First-principles data

formula & case & theory & Hirshfeld charge of Rh in the first reactant [e] & bond distance d(Br–H) (reactant 2, reacting bond) [Å] & Mayer bond order of the reacting Br-H bond in the second reactant & Hirshfeld partial charge on the Br atom of the second reactant [e] \\
\hline
gas-phase oxidative insertion of Rh(Me-amd)(CO) into HBr to form RhH(Me-amd)Br(CO) & Me-amd: N,N'-dimethylacetamidinate & ωB97X-D3(BJ) & 0.21 & 1.42 & 0.99 & -0.10 \\
gas-phase oxidative addition of HBr to RhCl(CO) to form RhHBrCl(CO) & - & ωB97X-D3(BJ) & 0.40 & 1.42 & 0.99 & -0.10 \\